First-principles data

| Crystal | Space group | Method | Remark | Calculated band gap Eg [eV] |
|---|---|---|---|---|
| tetragonal Br | I4/m | HSE06+D3 | doubtful: two programs disagree under rVV10 | 2.9 |